{"formula": "Li3Ca", "sg": "Pm-3m", "xc": "DFT-PBE", "remark": "doubtful: it includes the strain energy of another functional's geometry", "energy of mixing from Ca and Li in the Fm-3m structure [meV/atom]": 59.18}